When PdCu<sub>2</sub> (C2/m) (under uniaxial strain of -1.2% in the [100] direction) is calculated with r²SCAN, the largest Cu–ligand distance in the first coordination shell is 2.714 Å and the average lateral strain is 0.511 %.

We ran r²SCAN on CeCoSi<sub>3</sub> (Fmm2) and found that its near-Fermi-level density of states (DOS, window half-width ≈ 0.4 eV) is 1.207 states/eV per atom and its max. Γ phonon freq. (computed cell) is 407.6 cm-1.

When LaLuV<sub>2</sub>O<sub>8</sub> (I-4m2) is calculated with HISS (remark: without LO-TO splitting), the highest Γ-point phonon frequency is 970 cm-1.

When beta-lutetium disilicate is calculated with mBEEF, the enthalpy of formation is -3.5 eV atom⁻¹.

We ran BEEF-vdW on NiPdZn<sub>2</sub>As<sub>2</sub> (P-4m2) (under uniaxial strain of +1.5% in the [100] direction) and found that its mean atomic volume is 17 Å³/atom.

When Ba2AuN (R-3m) is calculated with HSE06, the calculated band-gap energy is 1.2 eV.

We ran PBEsol on NaAgF<sub>2</sub> (P2<sub>1</sub>/m) (under uniaxial strain of -1% in the [100] direction) and found that its lowest optical-branch frequency at the BZ center (negative for an imaginary mode) is 54.55 cm-1.

When NbHfS<sub>4</sub> (P-6m2) is calculated with HSE06+D3(BJ), the calculated band-gap energy is 0.0 eV.